Calculated properties

BaCa$_{3}$Ni (Pm-3m)
functional: r²SCAN
site moments (Ba): 0.15 μB
site moments (Ni): 0.36 μB